DFT results

formula	space group	functional	result
ZnMg₂As₂	P3m1	AMSET without the carriers' screening of phonons (r2SCAN's bands fitted to HSE06's, with spin-orbit coupling)	mobility of holes at 900 K by AMSET 10 cm²/(V s); peak power factor with holes at 900 K by AMSET 15.9 μW/(cm K²); Seebeck coefficient with 10¹⁹ holes per cm³ at 900 K by AMSET 422 μV/K; peak figure of merit with holes at 900 K for an assumed lattice 0.60; mobility of holes at 900 K by AMSET along the second-best axis 7 cm²/(V s); rate at which polar phonons scatter holes in the pure crystal at 900 K 251.7 per ps
MgDy₄S₇	C2/m	r2SCAN+rVV10	shear modulus 38 GPa; Young's modulus 98 GPa
RhSnS	P21/c	r²SCAN	lattice thermal conductivity in its best direction at 300 K by the Boltzmann equation in r2SCAN 14.90 W/(m K); rise in the lattice thermal conductivity in r2SCAN at 300 K with one isotope of each element 2.84 %
Al₄Nb₂Y (001) surface	I4/mmm	r²SCAN	surface energy 1.94 J/m2
Li₃SbS₄	Pmn2₁	r²SCAN	shear modulus 14 GPa; Young's modulus 36 GPa
Ba2PdGa7	P-4m2	r²SCAN	formation energy -0.54 eV/atom
ordered Zr₀.₅Ti₀.₅Te₂	P2/m	rev-vdW-DF2	formation energy -0.79 eV/atom
zincblende BePo	-	r²SCAN	volume 25.3 Å³/atom